HSE predicts that Al on Hf's site in HfZrO4 in Pc (net spin 1 μB at charge 0 and 0 μB at charge -1) (remark: the same atoms are lower as another defect; the host also self-traps holes; such energies were too low in their lab check) has a vertical photoionization energy for hole emission from charge state 0 of 2.55 eV.